With DFT (PBEsol), we obtain for half-Heusler sodium zinc antimonide a shear modulus (Hill average) of 27.23 GPa, a Young's modulus (Hill average) of 67.69 GPa, an elastic constant C11 of 81.89 GPa, an elastic constant C12 of 24.84 GPa, an elastic constant C44 of 26.41 GPa and a Poisson's ratio (Hill average) of 0.243.
Calculations on Rh3NiGa2 [P-3m1] with PET-OMat-S (machine-learned potential) yield a shear modulus (Hill average) of 76.78 GPa, a Young's modulus (Hill average) of 203.6 GPa, an elastic constant C11 of 320.7 GPa, an elastic constant C12 of 150.5 GPa, an elastic constant C13 of 118.5 GPa and an elastic constant C33 of 340.4 GPa.
Calculations on BaSr3S4 [P4/mmm] with PET-OMAD-S (machine-learned potential) yield a shear modulus (Hill average) of 29.40 GPa, a Young's modulus (Hill average) of 73.41 GPa, an elastic constant C11 of 85.56 GPa, an elastic constant C12 of 43.31 GPa, an elastic constant C13 of 17.02 GPa and an elastic constant C33 of 111.8 GPa.
With PET-OMat-S (machine-learned potential), we obtain for LaTiNiAs2 [I-4m2] a shear modulus (Hill average) of 33.00 GPa, a Young's modulus (Hill average) of 87.86 GPa, an elastic constant C11 of 135.7 GPa, an elastic constant C12 of 75.45 GPa, an elastic constant C13 of 64.64 GPa and an elastic constant C33 of 107.8 GPa.
Calculations on NbRuCo2 [P4/mmm] with PET-OMat-S (machine-learned potential) yield a shear modulus (Hill average) of 114.4 GPa, a Young's modulus (Hill average) of 293.4 GPa, an elastic constant C11 of 324.1 GPa, an elastic constant C12 of 202.1 GPa, an elastic constant C13 of 160.2 GPa and an elastic constant C33 of 327.2 GPa.
Calculations on Zr4TiZn [P4/mmm] with MACE-MPA-0 (machine-learned potential) (remark: doubtful: it relaxed to a cell whose proportions differ from the given one's by over 8%) yield a shear modulus (Hill average) of 29.04 GPa, a Young's modulus (Hill average) of 79.10 GPa, an elastic constant C11 of 123.4 GPa, an elastic constant C12 of 66.87 GPa, an elastic constant C13 of 92.62 GPa and an elastic constant C33 of 112.9 GPa.
With PET-OMat-S (machine-learned potential), we obtain for ZnSnBi2 [I-42d] a shear modulus (Hill average) of 14.48 GPa, a Young's modulus (Hill average) of 38.12 GPa, an elastic constant C11 of 44.87 GPa, an elastic constant C12 of 29.02 GPa, an elastic constant C13 of 29.25 GPa and an elastic constant C33 of 47.35 GPa.
Calculations on La3Fe2RuCo6 [C2/m] with SevenNet-0 (machine-learned potential) yield a shear modulus (Hill average) of 26.83 GPa, a Young's modulus (Hill average) of 73.01 GPa, a highest zone-centre vibration of the computed cell of 253.8 cm⁻¹, an energy of mixing from LaRuCo2 and LaFeCo2 in the R-3m structure of -12.95 meV/atom, a Poisson's ratio (Hill average) of 0.361 and a longitudinal speed of sound in a polycrystal of 4.026 km/s.
Calculations on B5N3PAs [Imm2] with DFT (PBEsol) yield a shear modulus (Hill average) of 214.4 GPa, a Young's modulus (Hill average) of 500.0 GPa, a Poisson's ratio (Hill average) of 0.166, a Vickers hardness (empirical estimate) of 32.37 GPa and a longitudinal speed of sound in a polycrystal of 11.49 km/s.
Calculations on B5P4Sb [Imm2] with PET-OMAD-S (machine-learned potential) yield a shear modulus (Hill average) of 113.5 GPa, a Young's modulus (Hill average) of 270.9 GPa, a Poisson's ratio (Hill average) of 0.193, a Vickers hardness (empirical estimate) of 17.14 GPa, a longitudinal speed of sound in a polycrystal of 8.690 km/s and a transverse speed of sound in a polycrystal of 5.360 km/s.
With MACE-MPA-0 (machine-learned potential), we obtain for Cu2SnSb [R3m] a shear modulus (Hill average) of 12.99 GPa, a Young's modulus (Hill average) of 36.43 GPa, an elastic constant C11 of 72.66 GPa, an elastic constant C12 of 52.40 GPa, an elastic constant C13 of 55.44 GPa and an elastic constant C33 of 96.92 GPa.
With DFT (PBEsol), we obtain for ordered Hg0.5Zn0.5Se [Pmc21] a shear modulus (Hill average) of 19.50 GPa, a Young's modulus (Hill average) of 52.49 GPa, a Poisson's ratio (Hill average) of 0.346, a longitudinal speed of sound in a polycrystal of 3.455 km/s, a transverse speed of sound in a polycrystal of 1.677 km/s and an elastic Debye temperature of 190.9 K.
Calculations on ordered Cs0.5K1.5AgSb [Pm] with PET-OMat-S+D3(BJ) (machine-learned potential) yield a shear modulus (Hill average) of 7.33 GPa, a Young's modulus (Hill average) of 19.35 GPa, a highest zone-centre vibration of the computed cell of 190.3 cm⁻¹, an energy of mixing from K2AgSb and Cs2AgSb in the Cmcm structure of 14.66 meV/atom, a Poisson's ratio (Hill average) of 0.320 and a longitudinal speed of sound in a polycrystal of 2.571 km/s.
Calculations on YRuPdSi2 [I-4m2] with PET-OMat-S (machine-learned potential) yield a shear modulus (Hill average) of 79.10 GPa, a Young's modulus (Hill average) of 200.4 GPa, an elastic constant C11 of 236.3 GPa, an elastic constant C12 of 110.8 GPa, an elastic constant C13 of 89.84 GPa and an elastic constant C33 of 236.1 GPa.
With MACE-MPA-0 (machine-learned potential), we obtain for MgPbCdO2ICl [Cm] a shear modulus (Hill average) of 11.62 GPa, a Young's modulus (Hill average) of 29.48 GPa, a Poisson's ratio (Hill average) of 0.269, a longitudinal speed of sound in a polycrystal of 2.625 km/s, a transverse speed of sound in a polycrystal of 1.476 km/s and an elastic Debye temperature of 169.7 K.
With PET-MAD-S 1.6 (machine-learned potential), we obtain for YScInN3 [P3m1] a shear modulus (Hill average) of 105.6 GPa, a Young's modulus (Hill average) of 263.4 GPa, an elastic constant C11 of 337.3 GPa, an elastic constant C12 of 98.53 GPa, an elastic constant C13 of 83.82 GPa and an elastic constant C33 of 351.8 GPa.